First-principles data

[r2SCAN] Sr3Pd8Zn (#160): nearest-neighbour Pd–Pd distance = 2.68 Å, shortest Pd–Zn distance = 2.75 Å, shortest Sr–Pd distance = 3.06 Å
[HSE06] Sr2InMoO6 (P21/c): calculated E_g^dir = 1.66 eV
[r2SCAN] CsRbK2Sb2O5 (#8): shortest Sb–O distance = 1.91 Å, shortest K–O distance = 2.63 Å, shortest Rb–O distance = 2.87 Å, shortest Cs–O distance = 3.04 Å
[HSE06] TbBi2O4Cl (#123) (remark: 4f levels left out): calculated band-gap energy = 2.38 eV
[r2SCAN] YMg2Rh (Cmcm): width of the hyperbolic frequency range = 0.00 eV, average imaginary part of the interband relative permittivity (800–2500 nm) = 35
[r2SCAN] Sc6Ir5Ga (#71): Ga 4p PDOS per atom integrated over occupied states = 2.6, occupied Ga 4p band center relative to the Fermi level = -2.85 eV
[r2SCAN] CuSeS (P2/m): absorptive part of the interband relative permittivity at 3 eV = 7.8, absorptive part of the interband relative permittivity at 5 eV = 6.1
[HSE06] Li4CoTiO6 (#5): calculated band-gap energy = 2.96 eV